Task: estimate the HSE06 result for Mg3Ag2Ga9 in Immm.
Answer: E_form -0.08 eV atom⁻¹

Q: What does HSE06 give for Au substituting for Ag in PtAgBi6 in R-3 (1 in 4) (remark: doubtful)?
A: The density of states N(E) averaged over approximately EF ± 0.4 eV is 0.389 states/eV per atom.

Q: What does PBEsol+DMFT give for CuNi5Sb2 in I4/mmm?
A: The theoretical band-gap energy is 0.00 eV.

Q: What does r2SCAN give for Sc2PAs in R-3m?
A: The theoretical band-gap energy is 0.00 eV.

Task: estimate the r2SCAN result for the (0 0 1) ZrPdIn2 surface in Cmcm (6.9 Å thick).
Answer: nearest-neighbor distance averaged over all atoms 2.772 Å, slab thickness between the outermost nuclei 6.248 Å and smallest interatomic separation 2.688 Å

Task: estimate the HSE06+D3(BJ) result for Sc substituting for W (next to 2 S and 4 Se) in W3ReSSe7 in P1 (1 in 6) (remark: doubtful: the cell's symmetry or starting geometry may have kept it from a lower structure).
Answer: substitutional energy -0.92 eV

Task: estimate the TASK result for the (11-20) Mg2Pb2SnS5 surface in R-3m (7.9 Å thick).
Answer: theoretical band-gap energy 2.62 eV

Task: estimate the r2SCAN result for La2Au6Al in P-3m1.
Answer: density of states N(E) averaged over approximately EF ± 0.4 eV 0.437 states/eV per atom

Q: What does LDA give for MgCu2In in P63/mmc (remark: doubtful: it includes the strain energy of another functional's geometry)?
A: The E_form is -0.09 eV atom⁻¹.

Q: What does PBEsol give for a Zn atom occupying a Ga lattice site in AuGa in Pnma (1/16 substitution)?
A: The density of states N(E) averaged over approximately EF ± 0.4 eV is 0.255 states/eV per atom.

Task: estimate the r2SCAN result for a Sr atom occupying a Sc lattice site in La2ScAlO6 in P21/c (1/4 substitution).
Answer: unit-cell parameter a 5.614 Å, length of lattice vector b 5.636 Å, c-axis length 9.678 Å, average of the 6 shortest interatomic distances from the doping site 2.323 Å and ΔV/V (per-atom volumes) 4.044 %

Q: What does r2SCAN give for a Sn atom occupying an As lattice site in Ti2As in Pnma (1/8 substitution)?
A: The substitutional energy is 2.35 eV.